Computed values

antipolar orthorhombic Pbca ZrO2 with a magnesium cation fraction of 3.12% and a compensating oxygen-vacancy concentration of 1.56% of O sites, coherent with the (111) plane of the polar phase at -3% biaxial strain, in its own most stable orientation, one SQS supercell (Zr31MgO63) by r2SCAN+rVV10 -> effective coordination number of Mg 5.7, mean bond length of Mg 2.093 Å, effective coordination number of Zr 6.7, mean bond length of Zr 2.125 Å, effective coordination number of O 3.4, mean bond length of O 2.123 Å
m-hafnium(IV) oxide, carbon–indium complex (C_O–In_Hf), charge 0, at a 3-fold site of O, C1 symmetry, local vibrational mode: the only one, mainly a stretch of O-C by RPBE at r2SCAN's lattice (remark: its lab check passed, but had no case like this) -> harmonic wavenumber 905 cm-1
clean molybdenum (110) surface, reaction MoOCl4 → MoOCl3* + Cl* (dissociative adsorption), 1.12 nm² supercell by r2SCAN+rVV10 -> zero-point correction to the reaction energy (from the separated reactants to the product) 0.00 eV
clean Si(001)-(2×1), reaction GeH3SiH3(g) → GeH3* + SiH3* (dissociative adsorption; the two halves go to opposite ends of two neighbouring dimers) at whichever two nearby dimer atoms give the lowest path (bare Si and bare Si), 2.36 nm² supercell by transition-state theory on RPBE//r2SCAN+rVV10 (remark: r2SCAN+rVV10 missed its lab check on barriers; other bonds change too) -> log10 of the rate of crossing the barrier in s⁻¹ (from the gas at 1 Torr, per free site, 400 °C) -1.0, log10 of the rate of crossing the barrier in s⁻¹ (from the gas at 1 Torr, per free site, 600 °C) -0.4, log10 of the rate of crossing the barrier in s⁻¹ (from the gas at 1 Torr, per free site, 800 °C) 0.1, log10 of the rate of crossing the barrier in s⁻¹ (from the gas at 1 Torr, per free site, 1000 °C) 0.4
atomic N adsorbed on β-Si3N4(0001) with 6.0 F and 6.0 NH per nm², θ = 0.67 nm⁻² by HSE06-D3//r2SCAN+rVV10 (remark: not checked against measurements; a bond of the surface opens) -> adsorption energy (negative if bound) -1.38 eV, adsorption energy (against half a free N2 molecule) 3.52 eV
acetone adsorbed on Si0.5Ge0.5(100)-(2×1), with one H on each dimer atom, coverage 0.82 per nm², reacted: C3H7O (with H from the surface, on Si) by RPBE-D3//r2SCAN+rVV10 (remark: not checked against measurements; one random arrangement of the alloy; other products may be lower) -> reactive adsorption energy from the gas (negative if exothermic) -1.45 eV
gas-phase dissociative ionization e⁻ + InH3(PMe3) → InH2(PMe3)⁺ + H + 2 e⁻ by CCSD(T)//ωB97X-D3(BJ) (remark: not checked against measurements) -> thermochemical threshold energy at 0 K 8.41 eV
Rh(cyclo[C(CHCH3)CHCHCHCH])(CO)2 adsorbed on Rh(111) by rev-vdW-DF2 (remark: a ligand is bound by another atom than usual; some starts fell apart, so it may be short-lived) -> shortest bond from adsorbate Rh to surface Rh 2.49 Å, shortest bond from adsorbate C to surface Rh 1.98 Å, longest Rh-C bond length within the adsorbate 2.07 Å, longest C-C bond length within the adsorbate 1.52 Å, longest C-O bond length within the adsorbate 1.23 Å, Rh-O bond length within the adsorbate 2.32 Å
reaction Ni(tmeda)* → Ni* + tmeda* on Ni(111), tmeda: tetramethylethylenediamine by harmonic transition-state theory on r2SCAN+rVV10//rev-vdW-DF2 (remark: the same calculation in rev-vdW-DF2 missed its lab check on barriers; DFT didn't follow the whole path) -> log10 of the forward rate constant in s⁻¹ (200 °C) -3.6, log10 of the forward rate constant in s⁻¹ (300 °C) -0.7, log10 of the forward rate constant in s⁻¹ (400 °C) 1.3, log10 of the backward rate constant in s⁻¹ (300 °C, per site at unit coverages) 8.0
gaseous Ir(acac)(chd)⁻, doublet, anion of: (acetylacetonato)(1,3-cyclohexadiene)iridium by ωB97X-D3(BJ) -> Hirshfeld charge on the Ir atom 0.25 e, Hirshfeld charge on the acetylacetonato ligand -0.90 e, Hirshfeld charge on the 1,3-cyclohexadiene ligand -0.35 e, Hirshfeld spin population on the Ir atom 0.01, Hirshfeld spin population on the acetylacetonato ligand 0.97, Hirshfeld spin population on the 1,3-cyclohexadiene ligand 0.01
Al2Ca in Fd-3m, Al on Ca's site paired with one Ca vacancy by RPBE (remark: the same calculation in r2SCAN missed its lab check on diffusion in compounds) -> effective formation energy (stoichiometric crystal at 300 °C) 2.53 eV
an extra Ru atom in amorphous Ta3N5, charge +4, Fermi level at mid-gap, mean over cells' lowest sites by HSE06 on r2SCAN geometries (remark: not checked against measurements; a learned potential made the glass; the glass settled further in some cells) -> solution energy (against a free Ru atom) -5.78 eV
the reaction CH3CH2CH2CH2* → CH3CH2CH2CH* + H* on Si-terminated tetragonal WSi2(112) by rev-vdW-DF2 (remark: not checked against measurements) -> reaction energy (each species adsorbed separately) 0.41 eV
gas-phase oxidative addition Rh(C2H4)Cp + H2O → RhH(C2H4)Cp(OH) by CCSD(T)//ωB97X-D3(BJ) (remark: the same calculation in ωB97M-V missed its lab check on transition metals' reaction enthalpies) -> reaction enthalpy at 298 K -22.9 kJ/mol
surface reaction AlH(CH3)2F* + TiF3* → Al(CH3)2F* + TiHF3* on the Al-terminated γ-TiAl(110) surface by r2SCAN+rVV10//rev-vdW-DF2 (remark: the same calculation in rev-vdW-DF2 missed its lab check; the energy of spin polarization is rev-vdW-DF2's; a lower minimum lies just before the saddle; the slab's lower magnetic state isn't used; the top lies below the separated reactants or products) -> activation barrier from the separately adsorbed reactants -0.53 eV
amorphous InGaZnO4 of low density (5.24 g/cm³), O atom (bonded to 2 Ga and 1 Zn; 3.61 Å from the defect) at an O vacancy (charge +2; the missing O was bonded to 1 In, 2 Ga and 1 Zn; nearest metals Ga at 1.9 Å, Ga at 2.0 Å, Zn at 2.1 Å, In at 2.5 Å and Zn at 3.7 Å) by r2SCAN (remark: such values missed their lab check; a learned potential made the glass; includes a lasting rearrangement of the glass) -> quadrupole coupling C_Q of ¹⁷O 3.99 MHz, field-gradient asymmetry η 0.56
clean GaAs(001)-c(4×4)β, reaction HCl(g) → Cl* + H* (dissociative adsorption) at the two atoms of one dimer (bare As and bare As), the dimer is the middle one of its block, 1.28 nm² cell by HSE06-D3(BJ)//r2SCAN+rVV10 (remark: not checked against measurements) -> adsorption energy before reaction (negative if bound) -0.24 eV, reaction energy (from the separated reactants to the product) 0.53 eV
diffusion of the interstitial Cu along the Σ13 (510)[001] symmetric tilt grain boundary in rock-salt TiN by PBEsol (remark: not checked against measurements) -> migration barrier (along [001]) 0.58 eV
bare Ru(0001) slab, N atom (in C2H5N; bonded to 2 C, and to 2 Ru of the surface) of the adsorbed product of the step NMe2* → MeN=CH2* + H* (earlier: NMe2 is adsorbed alone), θ = 0.99 nm⁻² by PBEsol ΔSCF on r2SCAN+rVV10 geometries (remark: not checked against measurements; the product may have lower forms) -> core-level N 1s binding-energy shift (relative to N bonded to H and 2 C in gaseous HNMe2, after adding the adsorbate-free surface's work function) -1.42 eV
amorphous indium zinc oxide with an atomic In:Zn ratio of 1:2, O atom (bonded to 2 In and 2 Zn; 3.84 Å from the defect) at interstitial H (charge +1; as a hydroxyl; nearest metals Zn at 2.3 Å, Zn at 2.4 Å, In at 2.4 Å, Zn at 2.4 Å and In at 2.8 Å) by LAK on r2SCAN geometries (remark: such values missed their lab check; a learned potential made the glass) -> quadrupole coupling C_Q of ¹⁷O 1.19 MHz
hydroxylated α-cristobalite SiO2(101) (single silanols, 4.9 OH/nm²), band of the O-H stretch of OH bonded to Hf (the highest in wavenumber of 3 such; one mode per cell) at the reacting site before the step Hf-O-H* + SiH3(NiPr2) → Hf-O-SiH3* + HNiPr2 (earlier: HfCl4 binds at O-H and loses Cl as HCl, then H2O replaces the grafted group's Cl with OH, releasing HCl (three times)), 1.6 nm² surface cell by r2SCAN+rVV10 (remark: not checked against measurements) -> infrared intensity (per cell, field normal to the surface) 100 km/mol
cubic scandium sesquioxide in Ia-3, substitutional fluorine impurity at the oxygen site (F_O), most stable configuration of each charge state by r2SCAN (remark: not checked against measurements) -> lowest principal value of the elastic dipole (positive if it expands the crystal) (charge -1, Fermi level at the valence band top) 5.4 eV, middle principal value of the elastic dipole (positive if it expands the crystal) (charge -1, Fermi level at the valence band top) 8.1 eV, highest principal value of the elastic dipole (positive if it expands the crystal) (charge -1, Fermi level at the valence band top) 9.6 eV
amorphous In-Ga-Zn oxide (In:Ga:Zn = 10:1:1), O atom (bonded to 2 In and 1 Ga at 1.80 to 2.22 Å), defect-free, quenched sample 4 by r2SCAN (remark: such values missed their lab check; a learned potential made the glass; the sign means little, as η is near 1) -> quadrupole coupling C_Q of ¹⁷O 3.38 MHz, field-gradient asymmetry η 0.96
perovskite SrTiO3:La,Al (1 La_Sr + 1 Al_Ti per 8 f.u.), single quasirandom supercell with P1 symmetry at zero stress, pseudocubic axes a, b, c from shortest to longest by PBEsol on r2SCAN+rVV10 geometries (remark: this method missed its lab check) -> optical permittivity along a 5.95, optical permittivity along b 6.00, optical permittivity along c 6.01
4H polytype of SiC (P6₃mc) with arsenic substituted for 6.25% of its silicon atoms (3.0×10²¹ dopants per cm³), neutral dopant in a periodic supercell, quasi-cubic site with 4 C neighbors, undoped r2SCAN lattice parameters, 3m site symmetry, without SOC by LAK on r2SCAN geometries (remark: the same calculation in HSE06 missed its lab check; another form is close in energy, and other methods may prefer it) -> optical effective mass (undoped host with as many electrons in rigid bands) 0.522 m_e, unscreened plasma energy (undoped host with as many electrons in rigid bands) 2.83 eV
Al2SiO5 glass, reaction Al-O + HF → Al-F + H-O of one molecule with one Al-O bond, one site selected for low TS energy, d(Al–O) = 1.72 Å, ∠Al–O–Si = 121°, attacked Al with 4 O neighbors, leaving O with 1 Si and 1 Al by r2SCAN+rVV10 (remark: barely checked against measurements; a learned potential made the glass; probably about 0.2 eV too low, to judge by coupled cluster on molecules; the search is unsure in glasses with a metal; next to no barrier is left with zero-point energy; the attacked bond doesn't fully break) -> activation barrier (from the molecule's lowest state beside the bond) 0.02 eV
Si28B24N54C8H10 model of amorphous SiBCN with 8 at.% hydrogen, reaction Si-N + HF → Si-F + H-N of one molecule with one Si-N bond, one site chosen for a low TS energy: bond length 1.8 Å, Si under attack bound to 3 N and 1 C, departing N bound to 3 Si at 100° and 107° from the bond by transition-state theory on r2SCAN+rVV10 (remark: not checked against measurements; the glass is a bond-switching model; this glass's gap and easiest reactions may be those of defects; the attacked bond doesn't fully break; no tunnelling or back reaction) -> log10 of the rate constant in s⁻¹ (once the molecule is beside the bond, 400 °C) 7.8, log10 of the rate per bond in s⁻¹ (in equilibrium with the gas at 1 bar, 400 °C) 7.5, log10 of the rate constant in s⁻¹ (once the molecule is beside the bond, 900 °C) 9.6, log10 of the rate per bond in s⁻¹ (in equilibrium with the gas at 1 bar, 900 °C) 6.8
gaseous Ni(acac)⁺, triplet, cation of: (acetylacetonato)nickel by PBE0-D3(BJ)//ωB97X-D3(BJ) (remark: the singlet is spin-contaminated, so the true gap may differ much) -> electronic energy of the singlet relative to the triplet 0.16 eV
Br-adsorbed Cu(111) (θ = 13.7 Br/nm², initially adsorbate-free surface), 0.66 nm² supercell by r2SCAN+rVV10 (remark: a rebuilt layer, which a real surface needn't reach) -> number of broken back bonds in the cell 23
Re (single atom) / free-standing pristine 1L 1H-MoS2 by r2SCAN+rVV10 (remark: this method missed its lab check; the top is a crossing of two electronic states; a second code binds it more weakly) -> energy relative to the free atom (at the transition state for passing through) -0.19 eV
MoO2 adsorbate on the mixed molybdenum/nitrogen termination of beta-Mo2N(001) by detailed balance with unit sticking on optB88-vdW//rev-vdW-DF2 (remark: the same calculation in rev-vdW-DF2 missed its lab check on binding energies) -> log10 of the desorption rate constant in s⁻¹ (200 °C) -47.1, log10 of the desorption rate constant in s⁻¹ (300 °C) -35.7, log10 of the desorption rate constant in s⁻¹ (400 °C) -27.7
a-In–Ga–Zn–O with cation ratio In:Ga:Zn = 1:1:2, O atom (bonded to 2 In and 1 Zn; 3.23 Å from the defect) at an O vacancy holding one H (charge +1; as H on metal; the missing O was bonded to 1 In and 2 Zn; nearest metals Zn at 1.8 Å, Zn at 1.9 Å, In at 2.8 Å, Zn at 2.8 Å and Zn at 3.3 Å) by LAK on r2SCAN geometries (remark: such values missed their lab check; a learned potential made the glass) -> quadrupole coupling C_Q of ¹⁷O 4.31 MHz